Calculated properties

## SiMe2(NMe2)2 adsorbed on aminated monoclinic HfO2(001), with 3.8 bridging NH2 and 3.8 bridging OH per nm², coverage 0.95 × 10¹⁴ cm⁻², molecular state
r2SCAN+rVV10 results
remark: the surface is metastable, as it has a lower form
surface distortion energy: 0.02 eV
adsorbate distortion energy: 0.16 eV
interaction energy of the deformed adsorbate and surface: -0.98 eV
nonlocal vdW term of the adsorption energy: -0.58 eV

## α-cristobalite SiO2(101) surface with 4.9 single silanol groups per nm², Al atom (bonded to 3 C, and to O of the surface) of intact adsorbed Al(iPr)3, adsorbed at a surface density of 0.61 × 10¹⁴ per cm²
HSE06 ΔSCF on r2SCAN+rVV10 geometries results
remark: not checked against measurements
core-level Al 2p3/2 binding-energy shift (relative to Al bonded to 3 C in gaseous Al(iPr)3): -1.35 eV